Calculated properties

* Ti6Ga2C (Fm-3m): PBEsol V/N 14.8 Å³/atom
* YB (R-3m), Ga substituting for B, 1 in 14: r2SCAN+SOC electronic density of states near the Fermi level (within about 0.4 eV) 0.692 states/eV per atom
* KBH4 (100) surface (P4_2/nmc), 7.0 Å slab: LDA CBM depth below vacuum 1.52 eV
* Au2Sn3 (11-20) surface (R-3c), 10.9 Å slab: PET-OMat-S (machine-learned potential) γ_surf 0.54 J/m²